DFT results

| formula | symmetry | system | method | remark | result |
|---|---|---|---|---|---|
| BaTiAs2 | P63/mmc | - | r2SCAN meta-GGA | - | lowest optical phonon frequency at Γ (imaginary shown as negative) 65.48 cm⁻¹ |
| potassium rubidium silver antimonide (K3RbAg2Sb2) | #6 | - | MACE-MPA-0 (machine-learned potential) | - | lowest optical phonon frequency at Γ (imaginary shown as negative) 51.68 cm⁻¹ |
| ordered Ga0.8In0.2Sb | #44 | - | DFT (PBEsol) | - | lowest optical phonon frequency at Γ (imaginary shown as negative) 37.92 cm⁻¹ |
| HgNa2SiS4 | #121 | - | r2SCAN meta-GGA | - | lowest optical phonon frequency at Γ (imaginary shown as negative) 45.02 cm⁻¹ |
| Cs4TeSeS4 | Cm | - | SevenNet-l3i5 (machine-learned potential) | - | lowest optical phonon frequency at Γ (imaginary shown as negative) 17.32 cm⁻¹ |
| pyrite-type SiN2 | - | +1.5% [110] uniaxial strain, lateral dimensions fixed | r2SCAN meta-GGA | - | lowest optical phonon frequency at Γ (imaginary shown as negative) 411.4 cm⁻¹; mean high-frequency relative permittivity 5.248; polarization-averaged long-wavelength refractive index 2.291 |
| β-Sn | I41/amd | +2% biaxial strain in the (110) plane | PET-OMAD-S (machine-learned potential) | - | lowest optical phonon frequency at Γ (imaginary shown as negative) 41.05 cm⁻¹ |
| indium titanium fluoride (In2TiF6) | #12 | +4.5% [001]/[010] shear strain | r2SCAN meta-GGA | doubtful: it relaxed to a cell whose proportions differ from the given one's by over 8% | lowest optical phonon frequency at Γ (imaginary shown as negative) 24.60 cm⁻¹; mean high-frequency relative permittivity 3.612; polarization-averaged long-wavelength refractive index 1.901 |
| GaZr2C MAX phase | - | - | HSE06 hybrid DFT | - | lowest optical phonon frequency at Γ (imaginary shown as negative) 69.04 cm⁻¹ |
| Ni-Pt-Pd-Bi compound NiPtPd8Bi2 | #12 | - | r2SCAN meta-GGA | - | lowest optical phonon frequency at Γ (imaginary shown as negative) 66.95 cm⁻¹ |
| PoCl | #12 | (001) plane strained biaxially by +2.25%, remaining dimensions unchanged | rVV10 | - | lowest optical phonon frequency at Γ (imaginary shown as negative) 28.92 cm⁻¹ |
| TiGeO4 | #119 | biaxial ε∥ = -2.4%, (001) plane | DFT (PBEsol) | - | lowest optical phonon frequency at Γ (imaginary shown as negative) 190.4 cm⁻¹; κl,avg (300 K) 16.66 W m-1 K-1; κL along the c axis at 300 K 10.49 W m-1 K-1 |
| yttrium gold germanide (YAu2Ge2) | #139 | - | DFT (PBEsol) | - | lowest optical phonon frequency at Γ (imaginary shown as negative) 21.39 cm⁻¹ |
| tin cadmium selenide (SnCdSe2) | #186 | using the SnZnSe2 cell parameters | rVV10 | - | lowest optical phonon frequency at Γ (imaginary shown as negative) 19.41 cm⁻¹ |
| Al2AsSb | Pmn21 | at 4.5 GPa | DFT (PBEsol) | - | lowest optical phonon frequency at Γ (imaginary shown as negative) 24.23 cm⁻¹; κl,avg (300 K) 15.62 W m-1 K-1; mean κ_lat of the monoisotopic crystal at T = 300 K 15.75 W m-1 K-1 |
| TiSTe | #187 | under 4.5 GPa | rVV10 | - | lowest optical phonon frequency at Γ (imaginary shown as negative) 27.16 cm⁻¹ |
| HfTi2InB | P4/mmm | - | DFT (PBEsol) | - | lowest optical phonon frequency at Γ (imaginary shown as negative) 108.5 cm⁻¹ |
| lead vanadium oxide (PbV2O6) | #162 | - | SevenNet-l3i5 (machine-learned potential) | - | lowest optical phonon frequency at Γ (imaginary shown as negative) -226.1 cm⁻¹ |
| titanium tin carbide (Ti3SnC) | #221 | - | PET-OMat-S (machine-learned potential) | - | lowest optical phonon frequency at Γ (imaginary shown as negative) 161.9 cm⁻¹ |
| Lu2AsBi | #166 | - | r2SCAN meta-GGA | - | lowest optical phonon frequency at Γ (imaginary shown as negative) 84.61 cm⁻¹ |
| S | #67 | under 0.5 GPa | r²SCAN+D3(BJ) | - | lowest optical phonon frequency at Γ (imaginary shown as negative) 72.68 cm⁻¹ |
| Ta-V compound Ta5V | #65 | biaxial ε∥ = +2.25%, (010) plane | r2SCAN meta-GGA | - | lowest optical phonon frequency at Γ (imaginary shown as negative) 78.07 cm⁻¹ |
| W-Ti-Cu-Al compound W2Ti2CuAl3 | #99 | - | DFT (PBEsol) | - | lowest optical phonon frequency at Γ (imaginary shown as negative) 96.70 cm⁻¹ |
| Hg4CdSe3Te2 | #44 | - | SOGGA | - | lowest optical phonon frequency at Γ (imaginary shown as negative) 15.81 cm⁻¹ |
| Ge2Si3C3 | #156 | - | GFN1-xTB (tight binding) | - | lowest optical phonon frequency at Γ (imaginary shown as negative) 58.53 cm⁻¹ |
| Ag2Sr2AsPO8 | #38 | - | DFT (PBEsol) | - | lowest optical phonon frequency at Γ (imaginary shown as negative) 35.94 cm⁻¹; mean high-frequency relative permittivity 3.671; polarization-averaged long-wavelength refractive index 1.916 |
| aluminum bismuth selenide (AlBiSe) | #11 | -1.2% uniaxial strain parallel to [010] | rVV10 | - | lowest optical phonon frequency at Γ (imaginary shown as negative) 44.44 cm⁻¹ |
| titanium zirconium silicide (TiZr2Si2) | #127 | - | DFT (PBEsol) | - | lowest optical phonon frequency at Γ (imaginary shown as negative) 126.5 cm⁻¹; ρph(300 K) in the ab plane 44.88 μΩ-cm; phonon resistivity ρph parallel to c at T = 300 K 42.85 μΩ-cm; electron-phonon coupling constant λ 0.363; 300 K electron mean free path 3.636 nm |
| magnesium zinc oxide (MgZn2O3) | #25 | - | r2SCAN meta-GGA | - | lowest optical phonon frequency at Γ (imaginary shown as negative) 71.19 cm⁻¹; κl,avg (300 K) 28.56 W m-1 K-1; mean κ_lat of the monoisotopic crystal at T = 300 K 30.73 W m-1 K-1 |
| Hg2Cd3S4Te | #44 | under 2 GPa | N12 | - | lowest optical phonon frequency at Γ (imaginary shown as negative) 22.67 cm⁻¹ |
| HfAu4Zn3 | P4/mmm | - | PET-OMAD-S (machine-learned potential) | - | lowest optical phonon frequency at Γ (imaginary shown as negative) 23.04 cm⁻¹ |
| Ti-Nb-Ga-Al compound TiNbGaAl | #47 | biaxial ε∥ = -1%, (100) plane | HSE06 hybrid DFT | - | lowest optical phonon frequency at Γ (imaginary shown as negative) 167.0 cm⁻¹ |